Computed values

Cd3Zn2SeTe4 (I-4m2); DFT-PBEsol; average electron effective mass: 0.06 m_e
HBiSe2O6 (Cc), sheet, 1 layer; DFT (LDA); average electron effective mass: 1.65 m_e
Mg2Zn5Hg3S6Se4 (C2, No. 5); DFT-r2SCAN; average electron effective mass: 0.15 m_e
AgAuAs2O4 (Pm, No. 6); r²SCAN+D3(BJ) (remark: doubtful); average electron effective mass: 0.63 m_e